Computed values

Q: What does r²SCAN give for CuAl2 (θ phase) (211) twin boundary with Zr on Al sites (Al substitutional site, 4.0 Å off the boundary plane, 1 solute/0.74 nm²) (remark: not checked against measurements)?
A: The E_seg vs. substitutional solute in bulk CuAl2 (E_seg < 0: segregation favored) is 0.05 eV.